At the DFT (PBEsol) level, SnSi6C (P-42m, tetragonal) shows a bulk modulus of 96 GPa.
At the MACE-MPA-0+D3(BJ) (machine-learned potential) level, Ag2GaBO4 (I-4) shows a bulk modulus of 133 GPa.
According to DFT (PBEsol), HfNbGe2 (Imm2) has a bulk modulus of 132 GPa.
According to PET-MAD-S 1.6 (machine-learned potential), Na3F2Cl (P-3m1, trigonal) has a bulk modulus of 41 GPa.
At the SevenNet-l3i5 (machine-learned potential) level, BaCdPt2In (F222) shows a bulk modulus of 74 GPa.
According to DFT (PBEsol), AgGeNO (Pmmn, orthorhombic) has a bulk modulus of 122 GPa.
At the DFT (PBEsol) level, InAl4GaN6 (Cm) shows a bulk modulus of 187 GPa.
According to DFT (PBEsol), V6InSb (Pm-3, cubic) has a bulk modulus of 177 GPa.
According to PET-OMat-S (machine-learned potential), ZrRh2Ag (P4/mmm, tetragonal) has a bulk modulus of 169 GPa.
According to MACE-MPA-0 (machine-learned potential), Rb2TlInBr4 (P2/m, monoclinic) has a bulk modulus of 15 GPa.
At the DFT (PBEsol) level, Zr4Ga2CN (P-3m1, trigonal) shows a bulk modulus of 145 GPa.
At the DFT (PBEsol) level, CoVO3 (Cmcm, orthorhombic) (remark: doubtful) shows a bulk modulus of 141 GPa.
According to HSE06 hybrid DFT, NbMo5 (Cmmm) has a bulk modulus of 271 GPa.
According to MACE-MPA-0 (machine-learned potential), V4InGaC2 (P-6m2, hexagonal) has a bulk modulus of 171 GPa.
According to SevenNet-0 (machine-learned potential), InB3N4 (P-43m, cubic) has a bulk modulus of 321 GPa.
According to DFT (PBEsol), MgTiRuIr (F-43m, cubic) has a bulk modulus of 200 GPa.